Simulation summary

Q: What does r²SCAN+rVV10 give for antipolar orthorhombic (Pbca) Hf0.5Zr0.5O2 with Ce on 6.25% of the cation sites (clamped to the polar phase's (001) plane at +1% biaxial strain, in its own lowest orientation, one quasi-random Hf15Zr15Ce2O64 cell)?
A: The mean Bader charge of Ce is 2.41 e, the mean Bader charge of Hf is 2.73 e, the mean Bader charge of Zr is 2.69 e and the mean Bader charge of O is -1.35 e.

Q: What does r²SCAN+rVV10 give for polar orthorhombic HfO₂ (space group 29) with a cation-site Ce fraction of 6.25% (lattice-matched to the polar phase's (111) plane under +1% biaxial strain, own minimum-energy orientation, cation disorder from a single Hf₃₀Ce₂O₆₄ SQS)?
A: The mean Bader charge of Ce is 2.41 e, the mean Bader charge of Hf is 2.73 e and the mean Bader charge of O is -1.36 e.

Q: What does r²SCAN+rVV10 give for the P21/c monoclinic phase of ZrO₂ with Ce dopants occupying 6.25% of cation sites (lattice-matched to the polar phase's (001) plane under -2% biaxial strain, own minimum-energy orientation, cation disorder from a single Zr₃₀Ce₂O₆₄ SQS)?
A: The mean Bader charge of Ce is 2.40 e, the mean Bader charge of Zr is 2.68 e and the mean Bader charge of O is -1.33 e.

Task: estimate the r²SCAN+rVV10 result for polar orthorhombic Hf₀.₅Zr₀.₅O₂ (space group 29) with a cation-site Ce fraction of 3.12% (0 GPa, Zr₁₆Hf₁₅CeO₆₄ quasirandom supercell, single configuration).
Answer: mean Bader charge of Ce 2.41 e, mean Bader charge of Hf 2.73 e, mean Bader charge of Zr 2.69 e and mean Bader charge of O -1.35 e

Task: estimate the r²SCAN+rVV10 result for the P21/c monoclinic phase of HfO₂ with Ce dopants occupying 12.5% of cation sites (lattice-matched to the polar phase's (111) plane under 0% biaxial strain, own minimum-energy orientation, cation disorder from a single Hf₂₈Ce₄O₆₄ SQS) (remark: the monoclinic phase is strongly distorted).
Answer: mean Bader charge of Ce 2.42 e, mean Bader charge of Hf 2.73 e and mean Bader charge of O -1.35 e

Task: estimate the r²SCAN+rVV10 result for antipolar orthorhombic (Pbca) ZrO2 with Ce on 12.5% of the cation sites, with the dopants clustered on neighbouring sites (stress-free, Zr28Ce4O64 cell).
Answer: mean Bader charge of Ce 2.41 e, mean Bader charge of Zr 2.69 e and mean Bader charge of O -1.33 e